Zr₂Zn₁₅Al₂ (space group R-3m, no. 166) by r2SCAN meta-GGA => unscreened Drude ħω_p 3.92 eV, minimum unscreened plasma energy over polarizations 3.76 eV, first (lowest) plasmon energy 13.40 eV, solar absorptivity of the opaque material 40 %, luminous transmittance of a 10 nm thick film 14 %, spectral width of the indefinite-permittivity range 0.00 eV